First-principles data

anisotropic Eliashberg theory in r2SCAN predicts that TiNb4Cu (space group P4/nmm) has a superconducting transition temperature from anisotropic Eliashberg theory with the r2SCAN functional of 12.8 K. DFT (r2SCAN) gives Lu2ZnS4 (space group Fd-3m) an electron effective mass m* of 0.27 m_0. DFT (r2SCAN) gives BiTl₂Sr (space group P4mm) a ρ of 8.91 g/cm^3, an atomization energy per atom of 2.56 eV/atom and a DOS at the Fermi level of 0.241 per eV per atom. r2SCAN, for the best-conducting or the mean polarisation predicts that Au₃SrGe (space group P4/nmm) has a ħω_p of the lowest plasmon (most conductive polarisation or polarisation average) of 11.54 eV. r2SCAN+rVV10 gives NdTlO₂ (space group Fd3̄m) a frequency of the lowest-lying optical mode of -47 1/cm. DFT (r2SCAN) gives Nb₂NaRbO₆ (space group Amm2) a theoretical band-gap energy of 2.10 eV. r2SCAN+U predicts that MgLi₂F₄ (space group Cmmm) (without spin polarization) has a formation energy per atom of -3.39 eV/atom. r2SCAN+rVV10 predicts that Y₂NaPo₃ (space group P3̄m1) has a magnetization M of 0.00 μB per atom. r2SCAN+rVV10 gives BiTl₃Li (space group I4mm) a solar absorptivity of a planar surface of 25 %, a LSPR quality factor −ε′/ε″ (λ = 532 nm) of 0.80, a reflectance at 532 nm of 74 %, a light transmittance τv of a layer of thickness 10 nm under daylight illumination of 16 %, a difference in %R between polarizations (λ = 532 nm) of 2 points and a ratio of the two largest principal plasma energies (smaller/larger) of 1. Boltzmann equation in PET-OMat (on a structure that the potential relaxed and DFT didn't) predicts that Lu₂CeO₄Cl₂ (space group I4/mmm) (temperature: 300) has an average lattice thermal conductivity at 300 K from the Boltzmann transport equation with a machine-learned potential of 3.00 W m⁻¹ K⁻¹, a largest eigenvalue of the κl tensor at 300 K (MLIP + BTE) of 4.20 W m⁻¹ K⁻¹, a lattice thermal conductivity along the least conductive direction at 300 K (BTE, machine-learned potential) of 0.60 W m⁻¹ K⁻¹, a κL,max/κL,min at 300 K (MLIP, BTE) of 7.03, a κL,avg (300 K, isotopically pure, BTE, MLIP) of 3.00 W m⁻¹ K⁻¹ and a phonon ⟨Γ/ω⟩ at 300 K (MLIP, BTE) of 5.6 %. r2SCAN, for the best-conducting or the mean polarisation predicts that AlCr₂B₂ MAB phase (remark: above a zero of ε1 at 0.66 eV that is too damped to count) has a ħω_p of the lowest plasmon (most conductive polarisation or polarisation average) of 23.75 eV. DFT (r2SCAN) predicts that TiK₄SiS₆ (space group Cm) has a magnetization M of 0.00 μB per atom. r2SCAN+rVV10 gives CsTlPo4 (space group P4/mmm) a magnetization M of 0.00 μB per atom. DFT (r2SCAN) gives ZnMg₂N₂ (space group P3̄m1) a formation energy per atom of -0.41 eV/atom. DFT (r2SCAN) gives TaNaCs₂O₄ (space group P2₁/m) a volume of 20.9 Å³ per atom. DFT (r2SCAN) gives CaS₂C₂N₂ (space group P4̄m2) an ε(0) of 8.5.